With r2SCAN ΔSCF on r2SCAN+rVV10 geometries, we obtain for a C atom (in C12H29N3Ta; bonded to 2 H, N and C; one of 4 alike) of the adsorbed product of the step O-H* + Ta(NtBu)(NEt2)3 → O-Ta(NtBu)(NEt2)2* + HNEt2 on OH-terminated m-ZrO2(001) (7.5 bridging OH nm⁻²) (surface concentration Γ = 0.93 nm⁻²) (remark: its lab check passed, but had no case like this; the product may have lower forms) a C 1s binding energy (referenced to the vacuum level of the adsorbate-free surface, calibrated to one measured line) of 290.19 eV.